First-principles data

- tetragonal K2LiScCl6 (I4/m): r2SCAN ΔH_f -2.34 eV/atom
- hexagonal PtAs (P6_3/mmc), (10-10) slab, 6.7 Å slab: HISS electronic density of states near the Fermi level (within about 0.2 eV) 0.529 states/eV per atom
- WMo2C3 (P-62m), neutral B interstitial, 36-atom cell, from the pure elements: r2SCAN E_form 0.67 eV
- cubic PtN2 (Pa-3), substitutional Ga on the Pt site (Ga_Pt), sublattice concentration 1/16: PBEsol calculated largest eigenvalue gap in the neighborhood of the Fermi level 1.468 eV, calculated energy gap between occupied and unoccupied states 0.000 eV